Calculated properties

| Crystal | Space group | Functional | Result |
|---|---|---|---|
| Ba2Rh3Bi5 | Ibam | r2SCAN+rVV10 | plasma frequency 2.32 eV; rms Fermi velocity 3.57 ×10⁵ m/s; resistivity times mean free path 34.6 ×10⁻¹⁶ Ω m²; lowest plasma frequency 2.02 eV; highest plasma frequency 2.52 eV; resistivity times mean free path along best axis 30.8 ×10⁻¹⁶ Ω m² |
| Sr6AsS4 | Cmcm, #63 | r2SCAN+rVV10 | plasma frequency 0.20 eV; rms Fermi velocity 1.70 ×10⁵ m/s; lowest plasma frequency 0.15 eV; highest plasma frequency 0.23 eV; spin polarisation of current 6 % |
| Sc3RuZn8 | R3m | r²SCAN | plasma frequency 2.51 eV; rms Fermi velocity 2.86 ×10⁵ m/s; resistivity times mean free path 23.9 ×10⁻¹⁶ Ω m²; lowest plasma frequency 2.02 eV; highest plasma frequency 2.72 eV; resistivity times mean free path along best axis 20.5 ×10⁻¹⁶ Ω m² |
| Fe6Zn2Al | C2/m | r²SCAN | plasma frequency 5.31 eV; rms Fermi velocity 5.04 ×10⁵ m/s; resistivity times mean free path 11.6 ×10⁻¹⁶ Ω m²; lowest plasma frequency 4.65 eV; highest plasma frequency 5.79 eV; resistivity times mean free path along best axis 10.7 ×10⁻¹⁶ Ω m² |